{"formula": "MgTi4InN2", "sg": "P-6m2, no. 187", "xc": "r2SCAN+SOC", "formation energy from the elements [eV/atom]": -1.13}
{"formula": "La3Y3Zn3Al2Ga", "sg": "Imm2", "xc": "MACE-MPA-0 (machine-learned potential)", "formation energy from the elements [eV/atom]": -0.40}